First-principles data

With HSE06 hybrid DFT, we obtain for barium hexafluorotitanate [R-3m] a mean atomic volume of 15 A^3/atom.

With DFT-LDA, we obtain for GaRu2V2(110) [Cmcm] (11.9 Å film) an average DOS within approximately ±0.2 eV of the Fermi level of 0.750 states/eV per atom.

Calculations on Mo2Ta2W3 [C2/m] with PET-OMat-S (machine-learned potential) yield a K0 of 253 GPa.

Calculations on IrLaPRhSn(100) [P4/nmm] (6.2 Å film) with r2SCAN meta-GGA yield a surface energy per unit area of 1.1 J/m^2.

With HSE06 hybrid DFT, we obtain for a neutral vacancy on the S sublattice (VS) (next to 1 Hg and 3 Zn) in HgS5Zn4 [I-4] (30-atom cell) a calculated widest gap in the density of states around EF of 3.037 eV and a calculated gap between the highest occupied and lowest unoccupied levels of 3.037 eV.

Calculations on a Cd atom occupying an Ag lattice site (CdAg) in AgCoHf4 [P4/mmm] (1 in 4) with r²SCAN+rVV10 yield an average DOS within approximately ±0.4 eV of the Fermi level of 0.599 states/eV per atom, a spin polarisation near the Fermi level of -4.48 %, a total spin magnetic moment of the cell of 3.787 μB and a maximum spin magnetic moment on a single atom of 1.382 μB.

With HSE06 hybrid DFT, we obtain for a Cr atom occupying a Rh lattice site (CrRh) in L12 Rh3Ta (1 in 24) an average DOS within approximately ±0.4 eV of the Fermi level of 0.356 states/eV per atom, a spin polarisation near the Fermi level of 1.60 % and a maximum spin magnetic moment on a single atom of 3.350 μB.

With r2SCAN meta-GGA, we obtain for a Ga atom occupying a Si lattice site (GaSi) in Al3FeSi2Y3 [P-62m] (1 in 6) a unit-cell parameter a of 6.860 angstrom, a lattice constant c of 4.198 angstrom, a mean distance between the dopant and its 9 nearest neighbours of 2.882 angstrom and a volumetric strain based on volume per atom of 0.365 %.

With BEEF-vdW, we obtain for Ga2Mg6Sr [P4/mmm] an average DOS within approximately ±0.4 eV of the Fermi level of 0.397 states/eV per atom.

With optB88-vdW, we obtain for the (101) surface of HfTa4Si3 [I4/mcm] (11.3 Å film) an average DOS within approximately ±0.2 eV of the Fermi level of 0.666 states/eV per atom.

With DFT (PBEsol), we obtain for SSeZr [Pnma] a theoretical density of 6.040 g/cm3, a nearest-neighbor distance averaged over all atoms of 2.700 angstrom, a unit-cell parameter a of 7.090 angstrom, a b lattice parameter of 3.828 angstrom, a lattice constant c of 8.196 angstrom and a mean bond length at the Zr site for 9-fold coordination of 2.783 angstrom.

With DFT-LDA, we obtain for a neutral vacancy on the W sublattice (VW) in MoTe8TiW2 [P1] (24-atom cell) an average DOS within approximately ±0.4 eV of the Fermi level of 0.715 states/eV per atom.